- In5Ga2P6As (space group Cm): DFT-PBEsol formation energy per atom -0.24 eV/atom
- Li3NbO4(1 0 0) surface (space group I4/mmm), d_slab = 4.1 Å: DFT-HSE06 average nearest-neighbour interatomic distance 1.953 Å, slab thickness d between the centres of the outermost atoms 3.013 Å, minimum interatomic distance 1.864 Å